DFT results

polar orthorhombic ZrO$_2$ containing Sn on 3.12% of cation sites and uncompensated V_O on 3.12% of O sites, zero external stress, one special quasi-random Zr$_{31}$SnO$_{62}$ cell, domain-wall-free switching with interchange of the spacer and polar layers
functional: HSE06 on r2SCAN+rVV10 geometries
remark: not checked against measurements
switching barrier: 29.5 meV per formula unit

ZnGaInO$_4$ (space group P2/m), H–F complex (H$_\text{i}$–F$_\text{i}$), Ga and Zn ordered in rows, charge 0, C1 symmetry, atom: the defect's H, with 1 O as neighbours
functional: r2SCAN
single-atom (Einstein) wavenumber (stiffest axis, with all other atoms held): 3523 cm-1
single-atom (Einstein) wavenumber (middle axis, with all other atoms held): 1028 cm-1
single-atom (Einstein) wavenumber (softest axis, with all other atoms held): 801 cm-1

gas-phase reaction HfCp2Cl2 + Si(OH)(NH2)3 → Hf(OSi(NH2)3)Cp2Cl + HCl, second reactant: a molecular model of a silanol on nitride; surface modeled: silicon nitride
functional: PBE0-D3(BJ)//ωB97X-D3(BJ)
remark: not checked against measurements
reaction enthalpy at 298 K: 11.6 kJ/mol

Ru2Al3 (space group I4/mmm)
functional: RPBE//rev-vdW-DF2
remark: not checked against measurements
harmonic free energy of formation at 200 °C: -0.650 eV/atom
harmonic free energy of formation at 300 °C: -0.646 eV/atom
harmonic free energy of formation at 400 °C: -0.641 eV/atom

methylated a-SiO$_2$ (SiOCH model) with 2.8 Si-CH$_3$ and 1.4 OH per nm², reaction O-H* + SiH2(NEt2)2 → O-SiH2(NEt2)* + HNEt2 (SiH2(NEt2)2 = bis(diethylamino)silane), supercell area of 1.45 nm²
functional: rev-vdW-DF2//r2SCAN+rVV10
remark: r2SCAN+rVV10 missed its lab check on barriers; a higher saddle may lie on the way; one patch of a glass that a learned potential made; the slab may have a lower form
activation barrier (from the adsorbed state): 0.41 eV
transition-state energy (relative to the separated reactants): -0.55 eV

clean TiN(100) surface, reaction Ru(EtCp)2 → C14H17Ru* + H* (by C-H scission, on the surface's metal atoms; Ru(EtCp)2 = bis(ethylcyclopentadienyl)ruthenium) at a full inhibitor layer of butanal (bound by butanal → C4H7O* + ½ H2; 5.6 per nm²), supercell area 1.78 nm², p$_{gas}$ = 10 Pa
functional: transition-state theory on rev-vdW-DF2//r2SCAN+rVV10
remark: not checked against measurements; a higher saddle may lie on the way; an unconfirmed saddle; with estimated vibrations
Arrhenius activation energy of the reaction from the adsorbed state (250 °C): 3.19 eV
log10 of the rate constant of the reaction from the adsorbed state in s⁻¹ (250 °C): -17.2
log10 of the reverse rate constant in s⁻¹ (250 °C): 11.5
log10 of the reaction probability per collision (250 °C): -30.1

Lu/Nb-codoped ZrO$_2$ in the antipolar Pbca phase, 6.25 cation% Lu and 6.25 cation% Nb, zero pressure, one Zr$_{28}$Lu$_2$Nb$_2$O$_{64}$ SQS
functional: r2SCAN+rVV10
remark: not checked against measurements
shortest edge of the pseudocubic cell: 5.031 Å
middle edge of the pseudocubic cell: 5.085 Å
longest edge of the pseudocubic cell: 5.257 Å

the gas-phase reaction YCl3 → YCl2 + Cl
functional: a collision-limit estimate on CCSD(T)//PBE0-D3(BJ)
remark: not checked against measurements
log10 of an upper bound on the high-pressure rate constant in s⁻¹ (200 °C): -39.4
log10 of an upper bound on the high-pressure rate constant in s⁻¹ (300 °C): -29.5
log10 of an upper bound on the high-pressure rate constant in s⁻¹ (400 °C): -22.6

fluorinated α-Al2O3(0001), with 15.3 bridging F per nm², after adsorbing 1.5 HF per nm², reaction HF(g) → HF(surface, split or whole), 1.37 nm² cell
functional: r2SCAN+rVV10
remark: not checked against measurements; a rebuilt layer, which a real surface needn't reach
mean reaction energy (from zero up to this coverage): -0.56 eV
mean reaction energy (from 0.7 per nm² up to this coverage): -0.95 eV

adsorbate-free Rh (111) facet, Co atom (in C10H10Co2O4; bonded to 4 C and H, and to 2 Rh of the surface) of reacted dicobalt hexacarbonyl tert-butylacetylene (split into C10H10Co2O4 (on Rh) and 2 × CO (on Rh)), areal coverage of 1.01 per square nanometer
functional: RPBE ΔSCF on r2SCAN+rVV10 geometries
remark: not checked against measurements; other products may be lower; less sure for a transition metal in a compound
core-level Co 2p3/2 binding-energy shift (relative to Co bonded to 5 C and Co in gaseous CCTBA, after adding the adsorbate-free surface's work function): -2.86 eV

a-InGaZnO (In:Ga:Zn = 4:2:3), O atom (neighbours Zn at 1.89 Å (which has 4 O), Zn at 2.00 Å (4 O), In at 2.11 Å (4 O), In at 2.35 Å (6 O); 3.77 Å from the defect) at an O vacancy holding one H (charge 0; as H on metal; the missing O was bonded to 2 In and 1 Zn; nearest metals In at 1.8 Å, Zn at 2.0 Å, In at 2.2 Å, In at 3.5 Å and Ga at 3.5 Å)
functional: r2SCAN
remark: a learned potential made the glass; it may ionize in a larger cell; this form is never the stable one in HSE06
net s spin on the atom (in its PAW sphere): 0.007 electrons
net p spin on the atom (in its PAW sphere): 0.058 electrons

an adlayer of MoCp on Mo(321), 1.11 nm² cell
functional: rev-vdW-DF2
work function (3.6 per nm²): 3.51 eV
mean Bader charge per adsorbate (3.6 per nm²): -0.39 e
work function (4.5 per nm²): 3.67 eV
mean Bader charge per adsorbate (4.5 per nm²): -0.40 e
work function (6.3 per nm²): 3.85 eV
mean Bader charge per adsorbate (6.3 per nm²): -0.26 e

4.0 nm⁻² HCl adsorbed on β-Si$_3$N$_4$(0001) with 6.0 nm⁻² NH$_2$ and 6.0 nm⁻² NH, cell area 1.50 nm²
functional: HSE06//r2SCAN+rVV10
shift of the vacuum level from the unmodified surface (against the potential deep in the slab): 2.00 eV

gas-phase addition reaction of MoO$_2$I$_2$ with H$_2$ giving MoH(O)(OH)I$_2$
functional: transition-state theory with Eckart tunneling on PW6B95-D3(BJ)//ωB97X-D3(BJ)
remark: not checked against measurements; may be far slower at low pressure
log10 of the rate constant in cm³ molecule⁻¹ s⁻¹ (100 °C, high-pressure limit): -35.1
log10 of the rate constant in cm³ molecule⁻¹ s⁻¹ (200 °C, high-pressure limit): -30.5
log10 of the rate constant in cm³ molecule⁻¹ s⁻¹ (300 °C, high-pressure limit): -27.3
log10 of the rate constant in cm³ molecule⁻¹ s⁻¹ (400 °C, high-pressure limit): -25.0

bixbyite In$_2$O$_3$, N replacing O (N$_\text{O}$), charge state +3, 2 unpaired electrons, off-center N, free-carrier scattering neglected, defect concentration 1 × 10²⁰ cm⁻³
functional: r2SCAN + T-matrix and Boltzmann transport
remark: this method missed its lab check on dopants that give free carriers; the defect's scattering is probably a little low; leaves out scattering by the defect's spin or reorientation; rough, as an atom is too loosely held to be harmonic
mean phonon-defect scattering rate from the force-constant change alone (0.5 THz): 0.63 ns⁻¹
mean phonon-defect scattering rate from the force-constant change alone (1 THz): 19 ns⁻¹
mean phonon-defect scattering rate from the force-constant change alone (1.5 THz): 140 ns⁻¹
mean phonon-defect scattering rate from the force-constant change alone (2 THz): 76 ns⁻¹
mean phonon-defect scattering rate from the force-constant change alone (3 THz): 110 ns⁻¹
mean phonon-defect scattering rate from the force-constant change alone (4 THz): 110 ns⁻¹

gaseous V(SH)⁻, quartet, anion of: (sulfanyl)vanadium
functional: ωB97X-D3(BJ)
Hirshfeld charge on the V atom: -0.55 e
Hirshfeld charge on the sulfanyl ligand: -0.45 e
Hirshfeld spin population on the V atom: 2.95
Hirshfeld spin population on the sulfanyl ligand: 0.05

amorphous Si$_{44}$O$_{66}$ cell representing SiOₓ at x = 1.5, reaction Si-Si + NH3 → Si-NH2 + H-Si of one molecule with one Si-Si bond, at one representative 2.29 Å bond, attacked Si coordinated to 2 O and 2 Si, leaving Si coordinated to 1 O and 3 Si at 101°, 104° and 110° to that bond
functional: r2SCAN+rVV10
remark: barely checked against measurements; the glass is a bond-switching model; other bonds change too; probably about 0.2 eV too low, to judge by coupled cluster on molecules
transition-state energy (relative to the free gas and the empty glass): 2.64 eV
activation barrier (from the molecule's lowest state beside the bond): 3.29 eV

RhSi (space group Pnma), Rh on Si's site paired with one Si vacancy
functional: RPBE + transition-state theory with r2SCAN vibrations
remark: the same calculation in r2SCAN missed its lab check on diffusion in compounds; a lower path may exist
log10 of the defect's own diffusion coefficient in cm²/s at 300 °C (along c): -14.6

a-InGaZnO (In:Ga:Zn = 5:1:6), O atom (bonded to 2 In and 1 Zn at 1.93 to 2.13 Å), quenched sample no. 4, free of defects
functional: r2SCAN with semicore states
remark: such values missed their lab check; a learned potential made the glass
quadrupole coupling C_Q of ¹⁷O: 4.36 MHz

a-InGaZnO (In:Ga:Zn = 5:1:3), O atom (bonded to 2 In and 1 Ga; 3.34 Å from the defect) at an O vacancy (charge 0; the missing O was bonded to 2 In and 2 Zn; nearest metals In at 1.4 Å, Zn at 1.8 Å, Zn at 2.6 Å, In at 2.6 Å and Zn at 3.1 Å)
functional: HSE06 on r2SCAN geometries
remark: such values missed their lab check; a learned potential made the glass
quadrupole coupling C_Q of ¹⁷O: 6.14 MHz

reaction C2H2* → 2 CH* on Si-terminated hexagonal MoSi2(10-11)
functional: rev-vdW-DF2
remark: not checked against measurements
reaction energy (each species adsorbed separately): 0.19 eV

O_i defect in amorphous In-Ga-Zn oxide, cation ratio In:Ga:Zn = 1:3:2, at a site where it rests at charge 0 as a peroxide ion, with O bonded to Ga at 1.96 Å, Zn at 2.13 Å, and O bonded to Ga at 1.94 Å, Ga at 2.19 Å, Fermi level at the conduction band minimum, against ½O2
functional: HSE06
remark: a learned potential made the glass; not checked against measurements, and a related check on crystals missed; a single hole may be bound too weakly; one site in one model
formation energy (charge -1): 0.09 eV

tetragonal-phase Hf$_{0.5}$Zr$_{0.5}$O$_2$ with space group P42/nmc, lattice-matched to the polar phase's (111) plane under +1% biaxial strain, own minimum-energy orientation, cation disorder from a single Hf$_{16}$Zr$_{16}$O$_{64}$ SQS
functional: r2SCAN
remark: not checked against measurements
shortest edge of the pseudocubic cell: 5.088 Å
middle edge of the pseudocubic cell: 5.089 Å
longest edge of the pseudocubic cell: 5.233 Å

the gas-phase reaction C6H5NH2 + Si(OCH3)(OSiH3)3 → CH3OH + Si(OSiH3)3(NHC6H5), second reactant: a molecular model of a methoxy group; surface modeled: silica
functional: ωB97X-D3(BJ)
reaction entropy at 298 K and 1 bar: -32.0 J/(mol K)
zero-point contribution to the reaction enthalpy: -1.0 kJ/mol